Simulation summary

Calculations on the band of the Mo-Cl stretch of Cl bonded to Mo (one mode per cell) at the reacting site after the step O-H* + (O)2MoCl3* → (O)3MoCl2* + HCl (earlier: MoCl5 binds at O-H and loses Cl as HCl, then the grafted group loses Cl as HCl to another O-H) on a-SiO2 (4.1 OH/nm²) (cell area 1.5 nm²) with rev-vdW-DF2 (remark: such values missed their lab check in r2SCAN+rVV10; one small patch, and a learned potential made the glass; the product may have lower forms; less sure, as it couples to atoms that were held) yield a vibrational frequency in the harmonic approximation of 419 cm-1.